cubic In3Pa (Pm-3m, No. 221) by r2SCAN+rVV10 => theoretical density 9.72 g/cm3, atomization energy per atom 3.95 eV per atom, DOS(EF) 1.127 per eV per atom